Computed values

Crystal  Symmetry  System  Theory  Remark  Result
intermetallic Ni2AuIn  P4/mmm, no. 123  on the lattice of Pd2AuIn  PET-OMat-S (machine-learned potential)  without LO-TO splitting  highest zone-center phonon 141 cm⁻¹
CsKRb2Mg4P4  I4mm, no. 107  -  r2SCAN+D3(BJ)-ATM  -  volume 26.5 Å³ per atom
ZnCdP4  Pc  +1.5% shear strain between [010] and [001]  r2SCAN meta-GGA  -  mean distance to the nearest neighbour 2.266 Å; shortest distance from Zn to its first shell of neighbours 2.376 Å; longest distance from Zn to its first shell of neighbours 2.452 Å
TiNBr  R-3m, no. 166  -1% uniaxial strain along [11-20]  r2SCAN-L  -  computed band gap 0.67 eV
intermetallic ScHfAuZn  P4mm, no. 99  -  PET-OMAD-S (machine-learned potential)  -  lowest optical phonon at the zone centre (negative if imaginary) 85.80 cm⁻¹
ScZrP2  R-3m  -  r2SCAN meta-GGA  -  resistivity times mean free path, ρλ (in the basal plane) 12.71 10⁻¹⁶ Ω m²; resistivity times mean free path, ρλ (along c) 13.90 10⁻¹⁶ Ω m²
intermetallic YAu4  I4/mmm, no. 139  -  DFT (PBEsol)  -  density of states within about 0.2 eV of the Fermi level 0.405 states/eV per atom
scandium yttrium aluminum oxide (Sc2YAlO6)  R-3, no. 148  -  DFT (PBEsol)  -  shear modulus (Hill average) 83.61 GPa; Young's modulus (Hill average) 212.9 GPa; elastic constant C11 349.6 GPa; elastic constant C12 131.0 GPa; elastic constant C13 66.28 GPa
tin titanium oxide (Sn2TiO4)  P-3m1, no. 164  -  r2SCAN meta-GGA  -  volume 16.8 Å³ per atom
MgIn2GeN4  I-42m, no. 121  -1.5% biaxial strain in the (100) plane, other dimensions held  DFT (PBEsol)  -  lowest optical phonon at the zone centre (negative if imaginary) 140.1 cm⁻¹
intermetallic WRuCoIr  Pmmm, no. 47  -  DFT (PBEsol)  -  density of states within about 0.2 eV of the Fermi level 0.514 states/eV per atom; mean Fermi velocity 4.785 10⁵ m/s; shear modulus (Hill average) 205.8 GPa; Young's modulus (Hill average) 514.5 GPa; Poisson's ratio (Hill average) 0.250; longitudinal speed of sound in a polycrystal 6.053 km/s
HfNbN2  P-3m1  2 + 2 superlattice  rVV10  -  density of states within about 0.4 eV of the Fermi level 0.278 states/eV per atom
intermetallic NbNiCo4  F-43m, no. 216  -  SOGGA  -  magnetic moment 0.64 μB per atom
yttrium scandium aluminum nitride (YScAlN3)  P3m1, no. 156  -  LAK  -  electron effective mass 0.34 electron masses
FrNa2I2Br  Cm  -  r2SCAN meta-GGA  without LO-TO splitting  highest zone-center phonon 170 cm⁻¹
magnesium cadmium zinc sulfide (MgCd2ZnS4)  R3m, no. 160  -  HSE06 hybrid DFT  without LO-TO splitting  highest zone-center phonon 376 cm⁻¹